DFT results

compound	functional	remark	thermodynamic energy threshold E$_{thr}$ at 0 K [eV]
dissociative electron ionisation of an isolated RuHF molecule into RuF⁺, atomic hydrogen and 2 outgoing electrons	PBE0-D3(BJ)//ωB97X-D3(BJ)	not checked against measurements; a ground state's spin is unsure	10.88